First-principles data

Compound; System; Theory; Remark; Result
isolated system of one neutral yttrium atom and one neutral bismuth atom; lowest potential curve found, separated-atom asymptote set to zero; scalar-relativistic r2SCAN; "not checked against measurements; lacks spin-orbit coupling, which matters here"; "pair interaction energy at an interatomic distance of 1.1 Å 197.7 eV; pair interaction energy at an interatomic distance of 1.2 Å 134.0 eV; pair interaction energy at an interatomic distance of 1.3 Å 92.10 eV; pair interaction energy at an interatomic distance of 1.4 Å 63.35 eV; pair interaction energy at an interatomic distance of 1.5 Å 43.56 eV; pair interaction energy at an interatomic distance of 1.6 Å 29.92 eV"
H_i in a-In-Ga-Zn-O (In:Ga:Zn = 3:2:1); averaged across samples, EF at the CBM, relative to half the H₂ energy; DFT-HSE06; "a learned potential made the glass; not checked against measurements"; "lowest defect formation energy over all sites, charge state +1 -1.14 eV; formation energy of the charge -1 defect at its most stable site, with only hydrides counted in the -1 state 0.80 eV"